Simulation summary

| compound | system | functional | remark | result |
|---|---|---|---|---|
| bare InP(110) | O atom (bonded to H and O) of intact adsorbed H2O2, coverage 0.68 per nm² | r2SCAN on r2SCAN+rVV10 geometries | at best metastable, as a reacted form is lower | net Bader charge of the oxygen atom in the ground state -0.58 e |
| polar Pca2₁ phase of Hf₀.₅Zr₀.₅O₂ with 12.5 cat.% Ti | Hf₁₄Zr₁₄Ti₄O₆₄ SQS supercell, one configuration, matched to the polar phase's (111) plane at -2% biaxial strain, own lowest-energy orientation | HSE06 on r2SCAN+rVV10 geometries | not checked against measurements | highest occupied energy level vs. that of the ferroelectric Pca2_1 film, aligned on the anions 0.00 eV; E_CBM − E_CBM(polar Pca21 film), aligned at the anions 0.00 eV |